Simulation summary

We ran GGA-PBEsol on monoclinic Al8N4As3P in Cm and found that its formation energy is -0.68 eV per atom. We ran r²SCAN on W(Nb) in orthorhombic Cs2AgNbSe4 in Fddd (1/4 substitution) and found that its unit cell dimension a is 6.151 Å, its unit cell dimension b is 14.71 Å, its cell parameter along the c axis is 25.54 Å, its mean dopant-site bond length (CN = 4) is 2.385 Å and its relative change in volume per atom is -0.188 %. When BaMgAuAg in R3m is calculated with r²SCAN, the unit cell dimension a is 4.769 Å, the cell parameter along the c axis is 16.88 Å, the density ρ is 6.987 g/cm3, the avg. NN distance rNN is 2.940 Å and the shortest interatomic distance is 2.792 Å. When Pd(Ti) in B1 titanium carbide (1/16 substitution) is calculated with GGA-PBEsol, the electronic DOS in a window of about ±0.4 eV centered on the Fermi energy is 0.169 states/eV per atom. When Mo(V) in orthorhombic VCrB2 in Amm2 (1/7 substitution) is calculated with rev-vdW-DF2 (remark: doubtful: it includes the strain energy of another functional's geometry), the substitution energy is 0.98 eV. We ran r²SCAN on orthorhombic CuPd5Au6In4 in Fmmm (remark: doubtful) and found that its electronic DOS in a window of about ±0.4 eV centered on the Fermi energy is 0.349 states/eV per atom and its mixing energy relative to Pd3Au3In2 and Cu3Au3In2 in the Pmmm structure is 3.703 meV/atom. We ran r²SCAN on orthorhombic Fe2PdAl2B2 in Cmmm and found that its unit cell dimension a is 2.905 Å, its unit cell dimension b is 17.61 Å, its cell parameter along the c axis is 2.887 Å, its density ρ is 6.606 g/cm3, its avg. NN distance rNN is 2.135 Å and its shortest interatomic distance is 1.747 Å. When Mg3Zr2Ga3 in Pmmm is calculated with r²SCAN, the unit cell dimension a is 4.038 Å, the unit cell dimension b is 4.242 Å and the cell parameter along the c axis is 8.693 Å.